DFT results

According to VASP (PBEsol), BP grown in a hydrogen ambient (10^−1 bar, 1000 °C, anion share 0) with Si at a doping level of 10^18.5 cm⁻³ and given a post-growth anneal at 600 °C has a log10 of the holes per cm³ of 18.26, a log10 of the compensating charge per cm³ of 14.49 and a supersaturation of -0.374 eV.

At the DFT (r2SCAN) level, Al2 La1 Ni1 [Cmcm, #63] shows a theoretical band gap of 0.00 eV.

At the DFT (r2SCAN) level, Ni2SbTe2 [P63/mmc] shows a density of 7.56 g/cm³, an energy above competing phases of -35 meV/atom, a cohesive energy of 3.54 eV/atom and a states at Fermi level of 0.43 per eV per atom.

At the HSE (33% exact exchange) defect energies in mass action level, 10^18.45 cm⁻³ Be-doped GaAs from growth at 830 °C and anion share 0.33 (remark: an upper limit) shows a log10 of the compensating charge per cm³ of 12.

At the DFT-PBEsol level, YRh2Si2 [I4/mmm] shows a net magnetic moment of 0.00 μB per atom.

At the DFT (r2SCAN) level, the (211) face of Ir3Ge7-type Mo3Sb7 shows a work function of 4.48 eV.

According to DFT-PBE, F3 Na1 O2 Tl2 [Pmmn, #59] has a net magnetic moment of 0.00 μB per atom.

At the VASP (PBEsol with hybrid band edges) level, a solid solution of 10 mol% BP in BAs, Be-doped at a level of 10^19.78 cm⁻³, grown under hydrogen (10^−3 bar, 900 °C, anion share 0.25) and thermally annealed at 575 °C (remark: in holes, at the solubility limit) shows a log10 of the doping limit per cm³ of 19.15.

At the DFT (r2SCAN) level, Au1 Si1 Sr1 [I-4m2, #119] shows a formation energy of -0.67 eV per atom.

According to DFT (r2SCAN), Hf1 Nb4 Sb3 Te1 [Cm, #8] has a formation energy of -0.45 eV per atom.

At the DFT (r2SCAN) level, Ga1 Gd1 La2 O6 [Cmc21, #36] shows a volume of 15.2 Å³ per atom.

According to DFT (r2SCAN), the point defect He_i in Ca1 Mg1 O6 Si2 [P-1, #2] has a binding energy of one added He atom of -0.82 eV, a volume that one added He atom takes up of 2.9 Å³ and a change of the cell's net moment with one He atom added of 0.00 μB.

According to our DFT code (LDA), the Sc/AlN/GaN heterostructure with a 13-monolayer barrier and In in plane 4 of the channel under +0% strain (remark: planes in order from the GaN) has a sheet density of 53.3 10¹²/cm², a mean barrier height of 1.13 eV, a least buckling of a nitride plane of 0.53 Å, a depth of the electron gas of 7.07 Å and a subband splitting of 0.955 eV.

At the PET-MAD level, the (0001) surface of TiNbPt8 [R-3m] shows an adsorption energy of whole H2O by a learned potential, which relaxed the structures of -0.40 eV.

At the RPBE level, the (100) surface of rock-salt TiN [Fm-3m] shows a barrier to splitting gaseous H2 in RPBE of 1.04 eV, a transition-state energy for splitting H2 in RPBE of 1.04 eV and an energy of H2's fragments side by side in RPBE of 0.97 eV.

According to hybrid DFT (HSE06), Cu15 La16 Na1 O16 S16 [I-42m, #121] has a formation energy of -2.23 eV per atom.